First-principles data

an O vacancy with added Cl near the interface of amorphous SiO2 on amorphous InGaZnO4 (model 2), 5.7 Å into the amorphous SiO2 from interface 1 by HISS (remark: one site in one model; shallow levels aren't counted) → stable charge across the gap of amorphous InGaZnO4 1 e
defect complex of C_O and F near the interface of amorphous Al₂O₃ on amorphous InGaZnO₄, at a depth of 1.2 Å in amorphous InGaZnO₄ from interface 1 by HSE (remark: one site in one model; shallow levels aren't counted; a nearby site is lower; a lower state of another sort isn't counted; includes a wider rearrangement of the stack) → stable charge across the gap of amorphous InGaZnO4 3 e